Calculated properties

bare Cu(100), ordered monolayer of the thiol C6H6S (R-SH → RS* + ½ H2, R = phenyl), 4.51 molecules per nm², 2 per cell by rev-vdW-DF2 (remark: not checked against measurements; without the metal adatoms that real thiolates bind) → reaction energy per molecule (from the uncoated surface and the gas, negative if favourable) -1.75 eV, reaction energy per area (from the uncoated surface and the gas, negative if favourable) -7.9 eV/nm²
bare (1̄11) surface of the monoclinic polymorph of HfO₂, ordered monolayer of the sulfonic acid C4H10O3S (R-SO3H → RSO3* + H*, R = butyl, H* on a surface anion), molecules packed at 2.29 per nm², 1 to a cell by rev-vdW-DF2 (remark: not checked against measurements) → reaction energy per molecule (from the uncoated surface and the gas, negative if favourable) -3.40 eV, reaction energy per area (from the uncoated surface and the gas, negative if favourable) -7.8 eV/nm²
bare α-Al2O3(0001), ordered monolayer of the amine C4H11N (R-NH2 → RNH2*, R = butyl), 3.41 molecules per nm², 2 per cell by r²SCAN+rVV10 on rev-vdW-DF2 geometries (remark: not checked against measurements) → reaction energy per molecule (from the uncoated surface and the gas, negative if favourable) -2.17 eV
bare Cu2O(111), ordered monolayer of the thiol C12H23F3S (R-SH → RS* + H*, R = 12,12,12-trifluorododecyl, H* on a surface anion), 2.15 molecules per nm², 2 per cell by r²SCAN+rVV10 on rev-vdW-DF2 geometries (remark: not checked against measurements; a non-stoichiometric surface may be more stable; includes a rearrangement of the surface) → reaction energy per molecule (from the uncoated surface and the gas, negative if favourable) -3.22 eV
bare W(110), ordered monolayer of the carboxylic acid C11H5F17O2 (R-COOH → RCOO* + ½ H2, R = 1H,1H,2H,2H-perfluorodecyl), 2.83 molecules per nm², 1 per cell by rev-vdW-DF2 (remark: not checked against measurements) → reaction energy per molecule (from the uncoated surface and the gas, negative if favourable) -2.76 eV, reaction energy per area (from the uncoated surface and the gas, negative if favourable) -7.8 eV/nm², work function of the uncoated surface 5.08 eV
bare Mo(110), ordered monolayer of the thiol C4H10S (R-SH → RS* + ½ H2, R = butyl), 4.09 molecules per nm², 2 per cell by r²SCAN+rVV10 on rev-vdW-DF2 geometries (remark: not checked against measurements) → reaction energy per molecule (from the uncoated surface and the gas, negative if favourable) -2.93 eV, work function of the uncoated surface 4.77 eV
bare Au(111) surface, ordered monolayer of the carboxylic acid C9H18O2 (R-COOH → RCOO* + ½ H2, R = octyl), molecules packed at 5.49 per nm², 2 to a cell by rev-vdW-DF2 (remark: not checked against measurements; without the herringbone reconstruction) → reaction energy per molecule (from the uncoated surface and the gas, negative if favourable) -0.38 eV, reaction energy per area (from the uncoated surface and the gas, negative if favourable) -2.1 eV/nm², work function of the uncoated surface 5.47 eV
bare anatase TiO2(101), ordered monolayer of the phosphonic acid C8H19O3P (R-PO(OH)2 → RPO3H* + H*, R = octyl, H* on a surface anion), 5.17 molecules per nm², 2 per cell by BEEF-vdW on rev-vdW-DF2 geometries (remark: not checked against measurements; protons moved, so the layer isn't quite the equation's product) → reaction energy per molecule (from the uncoated surface and the gas, negative if favourable) -1.73 eV